Within r2SCAN, NaTi₂(AsO₄)₃ (space group R-3c, No. 167) is found to have an electron DOS effective mass of 7.1 m0, an electron effective density of states (Nc) at 300 K of 4.8e+20 cm^-3, an energy separation between the two lowest conduction bands of 0.08 eV, a hole effective mass mh* of 2.1 m0, a mdh* of 2.4 m0 and an effective density of states at the valence band edge at 300 K of 9.5e+19 cm^-3.
Ba₂OsO₆ (space group Fm-3m, No. 225) was studied in r2SCAN, where its electron DOS effective mass equals 2.2 m0, its electron effective density of states (Nc) at 300 K equals 8.1e+19 cm^-3, its energy separation between the two lowest conduction bands equals 0.73 eV, its hole effective mass mh* equals 3.4 m0, its mdh* equals 11 m0 and its effective density of states at the valence band edge at 300 K equals 8.9e+20 cm^-3.